At the HSE06-D3(BJ)//r2SCAN+rVV10 level, the etch step (*O)SiF3 + CF2(g) → SiF3-CF2-*O (CF2 inserting into the Si-O back bond; once the site has reacted with 2 HF) on α-cristobalite SiO$_{2}$(101) surface with 4.9 single silanols/nm² (periodic slab with a lateral area of 1.63 nm²) shows a calculated E$_{g}$ of the thin slab before reaction, surface states included of 7.73 eV, an energy of the highest occupied state of the initial slab, referenced to vacuum of -9.20 eV, a lowest unoccupied level of the slab relative to the vacuum level before reaction of -1.47 eV, a calculated E$_{g}$ of the thin slab at the TS, surface states included of 7.48 eV and a calculated HOMO–LUMO gap of the thin slab with the reaction products adsorbed, including surface states of 7.68 eV.